amorphous InGaZnO4 of low density (5.24 g/cm³), O atom (neighbours Zn at 1.98 Å (which has 4 O), Zn at 1.99 Å (4 O), In at 2.20 Å (3 O), In at 2.30 Å (6 O); 5.43 Å from the defect) at an O vacancy holding one H (charge 0; as H on metal; the missing O was bonded to 2 Ga and 1 Zn; nearest metals Zn at 1.8 Å, Ga at 2.0 Å, Ga at 2.8 Å, Ga at 3.7 Å and Ga at 4.0 Å) by DFT (r2SCAN) (remark: a learned potential made the glass; this form is never the stable one in HSE06) → integrated s spin density within the atom's PAW sphere 0.008 electrons, p-orbital spin population in the atom's PAW sphere 0.055 electrons